Computed values

DFT (LDA) predicts that cubic Ti3InN in Pm-3m, #221 (uniaxial [001] strain of -2.4%) has a calculated VBM–CBM gap of 0.0 eV.
DFT (r2SCAN) predicts that trigonal Cu6Hf2TaAs6 in P-31m, #162 ((11-20) biaxial strain, ε = -3%) has a V/N of 16 Å^3/atom.
DFT (LDA) predicts that tetragonal Ni2PdAl in P4/mmm, #123 (same cell size and shape as PdPt2Al) has a magnetization M of 0.0 μB per atom.
hybrid DFT (HSE06) gives rhombohedral ordered LiTa0.5Nb0.5O3 in R3, #146 a formation energy per atom of -2.7 eV per atom.
HSE12s gives tetragonal FeRuPt4Ni4 in P4mm, #99 a magnetization M of 1.2 μB per atom.
DFT (PBEsol) gives MgAu5Ag2 in I4/mmm (+0.75% biaxial strain in the (100) plane) a V/N of 17 Å^3/atom.
DFT (PBEsol) gives monoclinic Li2CdGeSe2Te2 in C2, #5 a V/N of 28 Å^3/atom.
DFT (r2SCAN) predicts that tetragonal Mg2HfIn in P4/mmm, #123 has a V/N of 21 Å^3/atom.
DFT (r2SCAN) predicts that tetragonal NbCoNi2Al4 in P4/mmm, #123 has a V/N of 13 Å^3/atom.
hybrid DFT (HSE06) predicts that monoclinic Mg2ZrTaN4 in P2/m, #10 has a D(E) averaged from about 0.4 eV below to about 0.4 eV above EF of 0.169 states/eV per atom.
HISS predicts that monoclinic C14H18Cu2Cl4N2 in C2/m, #12 (same cell size and shape as C14H18Au2Cl4N2) has a calculated direct band gap of 1.971 eV.
DFT (PBEsol) gives cubic Zn3CuS4 in P-43m, #215 (uniaxial [111] strain of +3%) a D(E) averaged from about 0.2 eV below to about 0.2 eV above EF of 0.572 states/eV per atom, an E(ε) − E(0) of 4.826 meV per atom and a uniaxial stress σ (positive in tension) of 2.873 GPa.
evGW@r²SCAN predicts that CuCd2GaTe4 in Pmn21 has a lowest photon energy hν with α ≥ 10 μm⁻¹ of 2.353 eV, a reflectivity R(λ = 589 nm) of 27.74 %, an index of refraction at 589 nm of 3.193, an index of refraction at 193 nm of 1.794 and an extinction coefficient κ (λ = 193 nm) of 2.244.
hybrid DFT (HSE06) predicts that Ca4N2HBr in R-3m (remark: doubtful: it includes the strain energy of another functional's geometry) has a formation energy per atom of -1.1 eV per atom.
r²SCAN+D3(BJ) predicts that rhombohedral C3H12GaN in R3m, #160 (remark: doubtful) has an electron effective mass of 2.08 m_0.
DFT (LDA) predicts that C10Br8N2 in P21/c has a V/N of 19 Å^3/atom.